Computed values

Crystal & Space group & System & Functional & Remark & Result & expt. \\
\hline
monoclinic Sc2TeSeCl2 & C2/c, monoclinic & - & r²SCAN+D3(BJ) & - & alloy formation enthalpy from the Pmmn parent compounds ScSeCl and ScTeCl 9.192 meV/atom & - \\
NbTa2P & - & (010)-cut slab, thickness ≈ 14 Å, indices referred to the ordered cell, Mo substituted for the outermost Nb & HSE03 & - & DOS near EF (about ±0.2 eV) 0.507 states/eV per atom & - \\
MgPSe3 & - & Si_P defect in a sheet, x_Si = 7.14% & PBEsol & doubtful & net spin magnetic moment per cell 0.440 μ_B; largest atomic spin magnetic moment 0.024 μ_B & - \\
orthorhombic IrCoLa & Imma, orthorhombic & - & LDA & - & DOS near EF (about ±0.4 eV) 1.238 states/eV per atom & - \\
monoclinic CoMnO4 & C2/m, monoclinic & atomically thin sheet, 2 monolayers & r²SCAN & - & IP 8.16 eV & - \\
In6AlP5Sb2 & P1 & - & GW (G0W0@r²SCAN) & - & calculated largest energy gap near the Fermi level 0.824 eV; calculated ε(lowest unoccupied) − ε(highest occupied) 0.824 eV & - \\
hexagonal Al5GaSrBa4 & P-6m2, hexagonal & V_Ba[0] defect (16-fold site), vs. pure elements, 44 atoms/cell & r²SCAN+SOC & doubtful: it includes the strain energy of another functional's geometry & E_form 1.46 eV & - \\
monazite-type CaSO4 & P21/c & Se substituting for S, 1 in 4 & HSE06 & - & calculated largest energy gap near the Fermi level 6.652 eV; calculated ε(lowest unoccupied) − ε(highest occupied) 6.652 eV & - \\
monoclinic Ga2InAlCu2Ag2Se4Te4 & C2, monoclinic & - & r²SCAN & - & enthalpy of formation -0.46 eV per atom & - \\
2H-Au & - & (11-20) face, 8.5 Å thin film & BLYP & doubtful: it includes the strain energy of another functional's geometry & surface energy γ 0.28 J m-2 & Au (Fm-3m): mean surface energy = 1.41 J/m² (near melting point) \\
hexagonal SnLaMg & P-62m, hexagonal & - & r²SCAN & - & a-axis lattice constant 7.966 Å; unit-cell parameter c 4.675 Å & - \\
monoclinic HgMgO2 & C2/c, monoclinic & (001) face, 5.3 Å thin film & HSE06 & - & mean NN distance 1.988 Å; slab thickness between the outermost nuclei 3.175 Å; closest atom–atom distance 1.974 Å & - \\